amorphous TiO2 with 4.1 OH/nm², reaction [C4H12NSi]* + Ru(tmm)(CO)3 → [C4H12NSi]Ru(tmm)(CO)2* + CO (Ru(tmm)(CO)3 = tricarbonyl(trimethylenemethane)ruthenium) at a full inhibitor layer of bis(dimethylamino)dimethylsilane (bound by SiMe2(NMe2)2 + H* → SiC4H12N* + C2H7N; 2.0 per nm²), 10 Pa gas pressure, 1.46 nm² cell by transition-state theory on rev-vdW-DF2//r²SCAN+rVV10 (remark: not checked against measurements; an unconfirmed saddle; one patch of a glass that a learned potential made; with estimated vibrations) => log10(k/s⁻¹) from the adsorbed state at 250 °C -4.8
amorphous In-Ga oxide (In:Ga = 1:1), 108 O atoms, defect-free, quenched sample 2 by r²SCAN (remark: such values missed their lab check; a learned potential made the glass) => mean abs(C_Q) of O-17 over all sites 4.03 MHz, magnitude of the ¹⁷O quadrupole coupling constant C_Q averaged over the 64 atoms with 3 metal nearest neighbors 4.98 MHz, magnitude of the ¹⁷O quadrupole coupling constant C_Q averaged over the 44 atoms with 4 metal nearest neighbors 2.65 MHz
the reaction Mo(CH2CHCH2)Cp(CO)2* → MoCp(CO)2* + CH2CHCH2* on Mo(110) precovered with 11.4 H per nm², 1.75 nm² cell by harmonic transition-state theory on optB88-vdW//rev-vdW-DF2 (remark: the same calculation in rev-vdW-DF2 missed its lab check on clean surfaces' barriers; an adsorbed state may be short-lived; the path may rise further; only an estimate, as no saddle converged; may be too fast, as any rise to the separated fragments isn't counted) => log10 of the forward rate constant in s⁻¹ at 200 °C 11.0, log10 of the forward rate constant in s⁻¹ at 300 °C 11.4, log10 of the forward rate constant in s⁻¹ at 400 °C 11.7
SiC (silicon carbide) (P6_3mc), single Shockley stacking fault (1SSF) (3,1) on the (0001) plane, 4H stacking, Zhdanov sequence taken in the direction of the Si face, stretched by 3% along the plane normal, with the work term for that stress held constant, periodic fault separation of 52 Å by HSE06 on r²SCAN geometries (remark: not checked against measurements) => theoretical energy gap Eg of the pristine crystal (no fault) 2.943 eV
Al(CH3)2Cp adsorbed on Al/Ir-terminated IrAl(110) by rev-vdW-DF2 (remark: this method missed its lab check) => formation energy (against Al(CH3)2Cp(g)) -3.07 eV, formation energy relative to Al(s), CH4(g) and H2(g) 3.97 eV
interstitial H in amorphous In-Ga-Zn oxide (In:Ga:Zn = 5:1:6), 162-atom sample no. 5 by HISS + transition-state theory with r²SCAN prefactors (remark: a learned potential made the glass; the activation energy is too high, to judge by measurements) => log10 D (cm²/s) at 100 °C, q = +1 -15.6, log10 D (cm²/s) at 200 °C, q = +1 -12.7, log10 D (cm²/s) at 300 °C, q = +1 -10.8, log10 D (cm²/s) at 400 °C, q = +1 -9.4
sapphire (aluminum oxide), fluorine–vacancy complex (F_O–V_O), charge 0, spin 1/2, about C1 symmetry, nucleus: Al with 3 O at 1.87 to 2.05 Å, with the most spin by r²SCAN on HSE06 geometries (remark: the isotropic part lacks core polarization) => ²⁷Al isotropic hyperfine coupling constant 123 MHz, axial hyperfine coupling constant b of ²⁷Al with A∥ = a + 2b 33.4 MHz
Ir2P (Fm-3m) by optB88-vdW//rev-vdW-DF2 (remark: not checked against measurements) => formation energy from the elements (from solid Ir and black phosphorus) -0.32 eV atom⁻¹
Hf0.5Zr0.5O2 (polar orthorhombic Pca2₁) doped with Pb on 6.25% of the cation sublattice and charge-balanced by vacancies on 3.12% of O sites, zero external stress, one Hf15Zr15Pb2O62 SQS supercell, one domain, index 1 for the long axis and 3 for the polar axis, pointing along P relative to fluorite by HSE (remark: not checked against measurements) => elastic stiffness constant C44 87 GPa, elastic stiffness constant C55 76 GPa, elastic stiffness constant C66 104 GPa
polar orthorhombic (Pca21) ZrO2 with Sn on 18.8% of the cation sites, stress-free, one quasi-random Zr26Sn6O64 cell, lowest unconstrained path found for polarization reversal in 32 formula units by r²SCAN+rVV10 => VTS per cation 34.24 Å³, theoretical band gap (at the transition state) 4.33 eV
single-layer Ga2Se3 with an α-In2Se3-type structure, -1% in-plane biaxial strain, relaxed starting from a polar phase, metal coordination number 4 in the lower sublayer and 6 in the upper by r²SCAN (remark: not checked against measurements) => Ev vs. top-surface vacuum level -6.292 eV, CBM energy referenced to the top-surface vacuum level -4.827 eV
hydroxylated bixbyite In2O3(111), with 3.4 bridging OH per nm², band of the bend of OH bonded to three In (the lower in wavenumber of 2 such; 3 modes per cell) at the reacting site after the step O-H* + HfCl4 → O-HfCl3* + HCl, 1.8 nm² cell by r²SCAN+rVV10 (remark: not checked against measurements; the product may have lower forms) => out-of-plane IR intensity per cell 39 km/mol
gas-phase reaction e + IrOF3 → IrOF2 + F⁺ + 2e by B2GP-PLYP-D3(BJ)//ωB97X-D3(BJ) (remark: not checked against measurements) => thermochemical threshold Eth(0 K) 20.35 eV
cubic gallium arsenide, nitrogen–silicon complex (N_As–Si_As), q = -1 by r²SCAN (remark: such values missed their lab check; one k-point can split like atoms by about 0.3 eV) => initial-state chemical shift of the As 3d binding energy with respect to the defect-free host, averaged over 4 atoms located 3.4 Å from the center of the defect -0.28 eV, As 3d binding energy shift relative to defect-free bulk in the initial-state approximation (single atom 4.3 Å from the defect centre) -0.18 eV, initial-state chemical shift of the As 3d binding energy with respect to the defect-free host, averaged over 2 atoms located 4.5 Å from the center of the defect -0.30 eV, initial-state chemical shift of the As 3d binding energy with respect to the defect-free host, averaged over 3 atoms located 5.1 Å from the center of the defect -0.15 eV, As 3d binding energy shift relative to defect-free bulk in the initial-state approximation (single atom 5.8 Å from the defect centre) -0.15 eV
HBr on clean monoclinic HfO2(-111), coverage 0.76 per nm², reacted: split into Br (on Hf) and H (on O), 1 Br-H bond opened by rev-vdW-DF2//r²SCAN+rVV10 (remark: not checked against measurements; other products may be lower) => adsorption energy with surface reaction, referenced to the gas-phase molecule (exothermic negative) -1.97 eV
aqueous cleavage of the Ga-O bond of Ga(OH)2(H2O)-OSn(OH)3 (a cluster model of an oxide of In, Ga, Zn or Sn, such as IGZO or ITO) by water, model with 3 extra explicit waters, bond hydrolysis in pure water by PBE0-D3(BJ)/SMD//B3LYP-D4 (remark: this method missed its lab check; the metal has fewer neighbors than in many solids, so may react far more easily than its film; the metal may hold too few waters; ωB97M-V's barriers on metals are below measured ones; forms with a further bridge, which can be much lower, were left out) => largest free energy barrier at 25 °C measured from the reactants or any preceding minimum 25.9 kJ/mol, log10 of the pseudo-first-order Eyring rate constant per bond in s⁻¹ at 25 °C in pure water 8.3
ZrO2 (polar orthorhombic Pca2₁) doped with Y on 6.25% of the cation sublattice and charge-balanced by vacancies on 1.56% of O sites, epitaxially strained to the (001) plane of the polar phase at +3% biaxial strain, in its own lowest-energy orientation, single Zr30Y2O63 SQS by GGA-PBEsol (remark: not checked against measurements) => shortest lattice parameter of the pseudocubic cell 4.972 Å, length of the middle pseudocubic axis 5.218 Å, length of the longest pseudocubic cell edge 5.423 Å
trisilylamine adsorbed on bare InP(110), 0.68 intact molecules per nm² by r²SCAN+rVV10 => d_min(H_ads-In_surf) 2.29 Å, largest Si-H bond length change upon adsorption 0.030 Å, largest Si-N bond length change upon adsorption 0.022 Å
PdTl2 (I4/mcm), structure optimized with r2SCAN by r²SCAN + Boltzmann transport with a constant relaxation time (remark: this method missed its lab check on Hall coefficients for a constant mean free path; the mean Hall coefficient's sign depends on the scattering that is assumed) => weak-field ordinary Hall coefficient at 295 K with the magnetic field along the a axis 0.824 ×10⁻¹⁰ m³/C, ordinary Hall resistivity per unit field ρH/B at 295 K for weak B along c (negative for electron-like conduction) -0.834 ×10⁻¹⁰ m³/C, direction-averaged initial slope dρ_H/dB of the ordinary Hall resistivity at 295 K (negative if electron-like) 0.272 ×10⁻¹⁰ m³/C
isolated Cu adatom on Cu(100) with in-surface W at a concentration of 1/4 ML by GGA-PBEsol (remark: the same calculation in r2SCAN+rVV10 missed its lab check on metal adatoms; the added element's arrangement is assumed) => atomic adsorption energy with respect to the isolated atom (negative means binding) -3.786 eV
the reaction SiF3* → SiF2* + F* on Si-terminated C49-TiSi2(021) (axes a < c < b) by optB88-vdW//rev-vdW-DF2 (remark: not checked against measurements) => ΔrE for separately adsorbed species 0.20 eV
electron-impact ion-pair formation from gas-phase Ca(OH) giving Ca⁺ + OH⁻ by B2GP-PLYP-D3(BJ)//ωB97X-D3(BJ) (remark: not checked against measurements) => thermochemical threshold Eth(0 K) 8.27 eV
gaseous Al(iPr)Cl2 by PBE0-D3(BJ) => electric dipole moment 2.22 D, E_HOMO -7.92 eV, theoretical E_gap (HOMO-LUMO) 6.88 eV, E_ZPE 252.8 kJ/mol, standard molar entropy at 298 K 397 J/(mol K), strongest IR band position (harmonic) 590 cm-1
initially bare Si0.5Ge0.5(100), with buckled dimers (p(2×2)), after adsorbing 3.3 F per nm², reaction 1/2 F2(g) → F(surface), 1.23 nm² cell by RPA@PBEsol//r²SCAN+rVV10 (remark: r2SCAN+rVV10 missed its lab check on metals; one random arrangement of the alloy) => average ΔE of reaction over the coverage range from zero to the present coverage -4.45 eV